{"compound": "bare monoclinic-phase HfO2 (-111) substrate", "system": "C atom (bonded to H, 2 C and Ru, and to Hf of the surface) of intact adsorbed Ru(EtCp)2, coverage 0.76 per nm²", "method": "r²SCAN+rVV10", "C–H bond length [Å]": 1.09, "length of the shortest carbon–carbon bond [Å]": 1.44, "maximum C–C bond length [Å]": 1.45, "C–Ru bond length [Å]": 2.14, "adsorbate–substrate bond distance d(C–Hf) [Å]": 2.91, "height z (z = 0 at the top heavy atom of the adsorbate-free surface) [Å]": 1.4}
{"compound": "P substituting for Si at the coincidence interface of tetragonal WSi2(110) with Ti-terminated TiN(111)", "system": "most stable site, one solute atom per 0.71 nm², matched at 4:9 surface cells, rotated by 0.2°, TiN strained by 1.2% and 0.4%", "method": "r2SCAN meta-GGA", "remark": "an idealized interface, with no sites tried inside the TiN", "solute-to-nearest-Ti distance for the P solute [Å]": 2.40, "solute-to-nearest-W distance for the P solute [Å]": 2.46, "solute-to-nearest-Si distance for the P solute [Å]": 2.52, "q_Bader of the P solute [e]": -0.99, "Hirshfeld magnetic moment of the phosphorus solute [μ_B]": 0.00, "phosphorus solute atomic volume from Voronoi analysis [Å^3]": 13.1}
{"compound": "bare Si(100), with buckled dimers (p(2×2))", "system": "Ta atom (bonded to 5 N) of intact adsorbed Ta(NMe2)5, coverage 0.85 per nm²", "method": "PBEsol ΔSCF on r²SCAN+rVV10 geometries", "remark": "not checked against measurements; partly dissociated, with a bond stretched by over 18%; at best metastable, as a reacted form is lower; less sure, as electrons probably drifted into a level that the hole pulls down; less sure for a transition metal in a compound", "core-level Ta 4f7/2 binding-energy shift (relative to Ta bonded to 5 N in gaseous Ta(NMe2)5) [eV]": 1.34}
{"compound": "CO2 adsorbed on Mo(110) with a precoverage of 10.7 CO nm⁻²", "system": "1.12 nm² cell", "method": "optB88-vdW//rev-vdW-DF2", "remark": "the same calculation in rev-vdW-DF2 missed its lab check on clean surfaces", "ΔE_ads (negative for stable adsorption) [eV]": -0.19}
{"compound": "rutile GeO2", "system": "Cr at an interstitial site", "method": "DD-RSH-CAM", "remark": "a lower state may be missing; this method missed its lab check on levels", "zero-phonon line energy E_ZPL for capture of a hole by the defect with charge +2 [eV]": 4.53, "relaxation energy for hole capture in charge state +2 [eV]": 2.26, "mean phonon energy of the q → q + 1 hole-capture transition with q = +2 [meV]": 60, "lower-bound Huang-Rhys factor for capture of a hole by the defect with charge +2": 37.6, "ΔEb (classical, nonradiative hole capture, q = +2) [eV]": 0.57, "peak photon energy emitted if hole capture by the +2 charge state is radiative [eV]": 2.27}
{"compound": "Σ19 (532)[-111] symmetric tilt grain boundary in fcc Ir", "method": "r²SCAN + Landauer transport", "remark": "this method missed its lab check; may not be converged", "specific resistance [fΩ m²]": 0.642, "mean electron reflection probability [%]": 56.2, "Landauer conductance per unit area [×10¹⁵ S/m²]": 0.8751}
{"compound": "vacuum-separated Hf0.5Zr0.5O2 (001) slab containing 8 cation planes and constructed from the non-centrosymmetric orthorhombic structure (space group Pca2_1)", "system": "polar axis c, Hf and Zr in alternate planes, 1×2 cell, with 1 × (O²⁻ added on the positive face and O²⁻ taken off on the negative face) per 53 Å² cell", "method": "one-shot HSE06 on r²SCAN+rVV10 orbitals and geometries", "remark": "this method missed its lab check; the k-mesh can miss a band edge", "ionization energy (IE) from the bulk VBM at the face with positive polarization charge [eV]": 8.24, "ionization energy from the bulk VBM at the negative polar surface [eV]": 8.66}
{"compound": "the gas-phase dissociation CuCl(CO) → Cu(CO) + Cl", "method": "ωB97M-V//ωB97X-D3(BJ)", "remark": "not checked against measurements", "ΔE_diss(0 K) [eV]": 5.07}
{"compound": "wurtzite ZnO with Li on 8.33% of the cation sites and compensating vacancies on 4.17% of the O sites", "system": "stress-free, one quasi-random Zn44Li4O46 cell", "method": "r2SCAN meta-GGA", "remark": "not checked against measurements", "kt2 (electromechanical coupling) [%]": 9.2}
{"compound": "surface-hydroxylated α-Al2O3(0001) with bridge-bonded OH at an areal density of 15.3 nm⁻²", "system": "band of the bend of OH bonded to two Al (the highest in wavenumber of 3 such; one mode per cell) at the reacting site after the step O-H* + SiMe3Cl → O-SiMe3* + HCl, 1.4 nm² cell", "method": "DFT (PBEsol)", "remark": "not checked against measurements; the product may have lower forms; rough, from few k-points", "IR band intensity per simulation cell (sum over both field directions parallel to the surface) [km/mol]": 390}
{"compound": "6-atom Ti cluster on bare TiN(111), ending in Ti", "system": "unreacted with the surface", "method": "RPBE", "remark": "the same calculation in r2SCAN+rVV10 missed its lab check; a larger cell may hold a lower, longer shape; the slab's magnetism may be an artefact", "energy of the heaped or upright form less the flat-lying form [eV]": 0.84}
{"compound": "hcp Co", "space_group": "P63/mmc", "system": "Ir on Co's site", "method": "RPBE", "remark": "this method missed its lab check", "ΔEf at a hydrostatic volume change ΔV/V0 = -1.5% [meV]": 90, "ΔEf at a hydrostatic volume change ΔV/V0 = +1.5% [meV]": -86, "change in defect formation energy at -2% biaxial strain in the (001) plane [meV]": 206, "change in defect formation energy at +2% biaxial strain in the (001) plane [meV]": -173, "strain-induced shift in formation energy, uniaxial stress along [100], ε = -1% [meV]": 28, "strain-induced shift in formation energy, uniaxial stress along [100], ε = +1% [meV]": -25}
{"compound": "CH2 adsorbed on Si-terminated ZrSi2(021) (axes c < a < b)", "method": "rev-vdW-DF2", "remark": "this method missed its lab check", "ΔE_form (ref. CH4(g) and H2(g)) [eV]": 0.51}
{"compound": "Br⁺ fragment ion production via e⁻ + RuOBr4 → RuOBr3 + Br⁺ + 2e⁻ in the gas phase", "method": "ωB97M-V//ωB97X-D3(BJ)", "remark": "not checked against measurements", "reaction threshold energy from thermochemistry at 0 K [eV]": 12.62}
{"compound": "atomic O adsorbed on Ru(0001) precovered with 1.3 dmbd per nm²", "system": "1.59 nm² cell, dmbd: 2,3-dimethylbutadiene", "method": "optB88-vdW//rev-vdW-DF2", "remark": "the same calculation in rev-vdW-DF2 missed its lab check on clean surfaces", "ΔE_form (ref. H2O(g) and H2(g)) [eV]": -0.76}
{"compound": "wurtzite GaN", "system": "N-site Ge, net spin 2 μB at charge +3 and 3 μB at charge +2", "method": "r2SCAN meta-GGA", "remark": "one charge is never the lowest (negative U); the same atoms are lower as another defect; the spin is unsure; a lower electronic state was found; one vibration describes it poorly; one charge would lose its carrier to a band; such values missed their lab check", "effective phonon energy at charge +3, +3/+2 configuration coordinate [meV]": 26, "Huang–Rhys factor in charge state +2, starting from the geometry of charge state +3": 78, "effective phonon energy at charge +2, +3/+2 configuration coordinate [meV]": 29, "full width at half maximum of the emission band at 0 K for electron capture at charge +3 [eV]": 0.36}
{"compound": "silanol-terminated SiO2 (α-cristobalite, (101) face) with 4.9 single ≡Si–OH sites per nm²", "system": "Cl atom (in Cl4W; bonded to W; Cl-W 2.25 Å; one of 2 alike) of the adsorbed product of the step O-H* + WCl5 → O-WCl4* + HCl, coverage 0.61 per nm²", "method": "r²SCAN on r²SCAN+rVV10 geometries", "remark": "the product may have lower forms", "ground-state partial charge on Cl from Bader analysis [e]": -0.44}
{"compound": "BN", "space_group": "F-43m", "system": "vacancy of B next to a vacancy of N, charge -1, spin 1/2, about Cs symmetry, nucleus: B with 4 N at 1.52 to 1.59 Å, 1.52 Å from the atom with the most spin, mean of 2 alike", "method": "HSE06 hybrid DFT", "CQ(¹¹B) [MHz]": -0.47, "electric field gradient asymmetry parameter": 0.89, "spin-up minus spin-down electron count in the atom's Voronoi cell [electrons]": -0.004, "l = 0 projected spin population in the atom's PAW sphere [electrons]": -0.004, "p contribution to the site's PAW-sphere spin magnetisation [electrons]": -0.011}
{"compound": "reduced-density amorphous InGaZnO4 (ρ = 5.53 g cm⁻³)", "system": "O atom (bonded to 2 In and 1 Ga; 2.84 Å from the defect) at interstitial H (charge +1; as a hydroxyl; nearest metals Ga at 2.4 Å, Ga at 2.6 Å, Zn at 2.6 Å, Zn at 2.9 Å and Ga at 3.0 Å)", "method": "r2SCAN meta-GGA", "remark": "not checked against measurements; a learned potential made the glass; without the cell's charged background, about 0.2 eV higher per unit of positive charge; with the core hole its sign may differ", "initial-state O 1s core-level shift (CLS) from the mean O binding energy in the defect-free film [eV]": -0.03, "initial-state oxygen 1s core-electron binding energy minus that of the same atom without the defect [eV]": 0.24}
{"compound": "gas-phase dissociative electron attachment e⁻ + HiPr-fmd → (CH3)2CHNHCHNC(CH3)2⁻ + H", "system": "parent molecule: N,N'-diisopropylformamidine", "method": "B2GP-PLYP-D3(BJ)//ωB97X-D3(BJ)", "remark": "not checked against measurements", "reaction threshold energy from thermochemistry at 0 K [eV]": 3.51}
{"compound": "aqueous cleavage of the Si-C bond of Si(OH)3-C2H5 (a cluster model of a low-k film, as made or after a plasma) by HF", "system": "3 further explicit waters, etchant at 1 mol/L, associative path", "method": "r²SCAN-D4/SMD//B3LYP-D4", "remark": "this method missed its lab check", "G_rel of the reactant complex (RC) at 25 °C, with the infinitely separated reactants set to zero [kJ/mol]": 16.3, "first transition-state free energy with respect to infinitely separated reactants (silicon–fluorine bond formation and hydrogen transfer, 25 °C) [kJ/mol]": 68.3, "relative Gibbs energy of the intermediate adduct (25 °C, separated reactants taken as zero) [kJ/mol]": 58.1, "ΔG(isolated reactants → transition state 2) for Si–C cleavage accompanied by H transfer at 25 °C [kJ/mol]": 146.9, "ΔG of the product complex vs. separated reactants (25 °C) [kJ/mol]": -103.3}
{"compound": "[CdCl(H2O)5]⁺ in aqueous solution", "system": "octahedral, singlet", "method": "ωB97M-V/SMD//B3LYP-D4 with no outer waters", "partial charge on Cd from IAO population analysis [e]": 1.54, "Knizia IAO charge on the ligated Cl atom [e]": -0.82, "average net charge per water ligand from IAO population analysis [e]": 0.05, "maximum hydrogen IAO charge [e]": 0.429}
{"compound": "excess hydrogen atom in a-Pd78Cu6Si16", "system": "in one cell, at the highest saddle of the easiest endless path, with nearby atoms Pd 1.66, Pd 1.72, Pd 1.74 Å away, without zero-point energy", "method": "PBEsol on rescaled r²SCAN geometries", "remark": "the same calculation in r2SCAN missed its lab check on diffusion barriers; for H in metallic glasses such barriers are mostly above the measured ones; a learned potential made the glass", "activation energy of permeability (per atom, from H2 gas) [eV]": -0.05, "activation energy of the diffusion coefficient [eV]": 0.41}
{"compound": "hydroxylated (001) surface of anatase TiO2 with 4.7 terminal OH per nm²", "system": "etch step *Ti + *OH + HF(g) + H2O(g) → *Ti-F + H2O(g) + H2O(g) (HF turning OH into H2O, with H2O as the proton's relay), 1.28 nm² cell", "method": "r²SCAN+rVV10", "remark": "not checked against measurements; other bonds change too", "activation energy of the reverse reaction, measured from the adsorbed products [eV]": 0.45, "overall activation barrier including product desorption (maximum energy increase from any state to a subsequent one) [eV]": 1.14}